MgNiGa5 (P4/mmm) was studied in DFT (r2SCAN), where its solar absorptance αs (flat surface) equals 24 %, its plasmonic quality factor −ε1/ε2 at 250 nm equals 1.61, its optical reflectivity at a wavelength of 250 nm equals 73 %, its daylight transmittance at a film thickness of 10 nm equals 11 %, its difference in reflectivity between polarization directions at a wavelength of 250 nm equals 2 points and its second-largest principal plasma energy ħω_p as a fraction of the largest equals 1.